First-principles data

Ta diffusion along the Σ5 (310)[001] symmetric tilt grain boundary in bcc Mo | RPBE (remark: the same calculation in r2SCAN missed its lab check) | migration barrier of the Ta_Mo–V_Mo complex in the [001] direction: 1.73 eV | migration barrier of the Ta_Mo–V_Mo complex in the [1-30] direction: 1.74 eV
aqueous [Ba(C10H12N2O8)(H2O)2]²⁻, roughly dodecahedral, singlet, ligand bound by 2 amine N and 4 carboxyl O; ligand, in any protonation state: ethylenediaminetetraacetate | B3LYP-D4/C-PCM with no outer waters | d(O–H) of the most positively charged hydrogen: 0.970 Å | vibrational zero-point energy: 737.6 kJ mol⁻¹ | ligancy of Ba: 8
Al7ScN8 (space group Cm), Ag_i, ordered alloy, at the chemical-potential limit that minimizes the defect formation energy, μ_Ag = 0 eV referenced to the element | r2SCAN with HSE06 band edges (remark: a lower state may be missing; not checked against measurements) | formation energy in the +2 charge state with the Fermi level at the valence band maximum: 2.84 eV | formation energy in the +1 charge state with the Fermi level at the valence band maximum: 3.17 eV | formation energy in the 0 charge state with the Fermi level at the valence band maximum: 7.80 eV | formation energy in the -3 charge state with the Fermi level at the valence band maximum: 23.69 eV | defect formation energy at mid-gap: 5.84 eV
pre-reaction complex of the gas-phase ligand exchange WH2F4 + AlH3 → WH3F3 + AlH2F, multiplicity: singlet | ωB97M-V//ωB97X-D3(BJ) (remark: not checked against measurements) | H(298 K) − ΣH(free reactants, 298 K): -106.9 kJ mol⁻¹
4H-carborundum (space group P6_3mc), (N_i–N_C) defect complex, hexagonal C site, spin moment 1 μB in charge state +1 and 0 μB in charge state 0, metastable in charge state +1 | DD-r2SCAN (remark: such barriers missed their lab check, and real ones can be far lower) | classical thermal barrier for hole capture from the 1D configuration-coordinate model, starting charge state 0: 0.01 eV | Marcus barrier height for hole trapping at the defect with charge 0: 0.01 eV
Zr(NMe2)4 adsorbed on a free monolayer of WS2, molecularly adsorbed at 0.72 per nm² | rev-vdW-DF2//r2SCAN+rVV10 (remark: not checked against measurements) | adsorption energy (negative if bound): -0.73 eV
Si(100)-p(2×2) (clean, buckled dimers), band of the bend of CH bonded to two C and Hf (mixed with the C-C stretch of CH bonded to two C and Hf; the 3rd highest in wavenumber of 6 such; one mode per cell) at the reacting site after the step HfCp(NMe2)3 → Hf(C5H5)(NMe2)2* + NMe2*, supercell cross-section 1.2 nm² | rev-vdW-DF2 (remark: not checked against measurements; the product may have lower forms) | integrated IR absorption intensity per cell, polarised along the surface normal: 0.2 km/mol
amorphous form of In2O3, O atom (neighbours In at 2.08 Å (which has 5 O), In at 2.16 Å (6 O), In at 2.20 Å (4 O), In at 2.24 Å (5 O); 2.52 Å from the defect) at interstitial H (charge -1; as H on metal; nearest metals In at 1.9 Å, In at 2.0 Å, In at 2.9 Å, In at 3.3 Å and In at 3.4 Å) | LAK on r2SCAN geometries (remark: such values missed their lab check; a learned potential made the glass; the structure isn't a minimum in HSE06; usually not the lowest form at this charge) | nuclear quadrupole coupling constant C_Q of ¹⁷O: 1.42 MHz | EFG asymmetry parameter η: 0.65
Ru(dmbd) adsorbed on Al/Ru-terminated RuAl(110), dmbd: 2,3-dimethylbutadiene | rev-vdW-DF2 | shortest ruthenium-ruthenium bond from adsorbate to surface: 2.33 Å | shortest Ru-Al distance (adsorbate Ru, surface Al): 2.67 Å | largest Ru-C bond length inside the adsorbate: 2.30 Å | maximum C-C bond length within the adsorbate: 1.51 Å
monoclinic zirconium oxide, (Si_Zr–Nb_Zr) defect complex, charge +1, atom: Nb with 7 O at 1.93 to 2.26 Å, part of the defect | r2SCAN ΔSCF (remark: such values missed their lab check, which had only other elements) | Nb 3d binding energy minus that of niobium substituting for zirconium in charge state +1: -0.35 eV | initial-state Nb 3d binding-energy shift with respect to the Nb_Zr defect with charge +1: -0.37 eV | core-hole screening contribution to the Nb 3d binding-energy shift with respect to substitutional Nb_Zr with charge +1: 0.02 eV
copper dialuminide (space group I4/mcm), randomly distributed substitutional Co on Cu sites, 11.9 defects per 100 lattice sites, i.e. 36% of the Cu sublattice | DFT (PBEsol) | typical dNN(Co–Co): 3.61 Å | typical shortest Co–Cu distance for each Co atom: 2.40 Å | typical shortest Co–Al distance for each Co atom: 2.44 Å | typical dNN(Cu–Cu): 2.36 Å | typical shortest Cu–Al distance for each Cu atom: 2.51 Å | typical dNN(Al–Al): 2.72 Å
Sb-doped InGaZnO4 (R3m, 11.1% of Ga sites substituted, 1.4×10²¹ cm⁻³), gallium and zinc occupying different crystal layers, neutral dopant superlattice, r2SCAN cell parameters of the undoped host, site symmetry m (Cs), SOC excluded | HSE06 on r2SCAN geometries (remark: not checked against measurements; another form is close in energy, and other methods may prefer it) | EV(doped) − EV(undoped) with the host cores aligned: 0.003 eV | remaining spectral weight at the top of the valence band: 97 % | atom-projected weight of Sb at the valence band edge EV: 0.2 %
indium gallium zinc oxide (space group P2/m), (Si_Ga–N_O) defect complex, with an ordered cation distribution, O site with local environment 2 Ga + 2 Zn, mean neighbour distance 2.03 Å, net spin moment 0 μB when the charge is +2 and 1 μB when it is +1, in a metastable geometry when it is +2 | DFT (r2SCAN) (remark: one charge would lose its carrier to a band; from an extrapolated curve; such values missed their lab check) | reorganization energy in charge state +2, from the optimized geometry of charge state +1: 0.46 eV | reorganization energy in charge state +1, from the optimized geometry of charge state +2: 3.88 eV
K at an Ta site in a-Ni50Ta50, avg. over sites | RPBE on r2SCAN geometries (remark: not checked against measurements; a learned potential made the glass; only 2 sites gave a value) | substitutional defect formation energy (bulk K and bulk Ta reservoirs): 5.60 eV
Si dangling bond (backed by two Si and one Ge) with added H near the interface of SiO2 on Si0.5Ge0.5(001) strained to Si, 0.8 Å from interface 2 on the Si0.5Ge0.5 side | DFT (r2SCAN) (remark: one site in one model; a lower structure may be missing; the same calculation in HSE06 missed its lab check) | defect passivation energy with a reservoir of H2 molecules and a mid-gap Fermi level in Si0.5Ge0.5 (negative for an exothermic reaction): -1.05 eV
reaction HCOOH* → HCO* + OH* on Ir(111) precovered with 1.9 (MeCp) per nm², cell cross-section 1.61 nm^2 | harmonic transition-state theory on r2SCAN+rVV10//rev-vdW-DF2 (remark: the same calculation in rev-vdW-DF2 missed its lab check on clean surfaces' barriers) | log10 of the forward rate coefficient in s⁻¹ at 200 °C: 9.3 | log10 of the forward rate coefficient in s⁻¹ at 300 °C: 9.7 | log10 of the forward rate coefficient in s⁻¹ at 400 °C: 10.0 | 300 °C reverse rate constant per site at unit coverages, log10(k/s⁻¹): 8.9